Simulation summary

chalcopyrite beryllium silicon nitride [No. 122], temperature: 300 by Boltzmann equation in r²SCAN => BTE-calculated mean phonon thermal conductivity κph at 300 K using the r²SCAN functional 179.26 W m-1 K-1, smallest principal value of the lattice thermal conductivity tensor at 300 K from the Boltzmann transport equation with r²SCAN 166.51 W m-1 K-1, lattice thermal conductivity anisotropy ratio κ_max/κ_min at 300 K (BTE, r2SCAN) 1.23, average relative linewidth ⟨Γ/ω⟩ at 300 K from the r2SCAN phonon Boltzmann equation 0.15 %, r2SCAN BTE coherent share of κ_lat at 300 K 0.35 %